Simulation summary

We ran PBE on trigonal Pd5Ni (space group P-3m1, #164) and found that its total magnetic moment per atom is 0.39 μB per atom.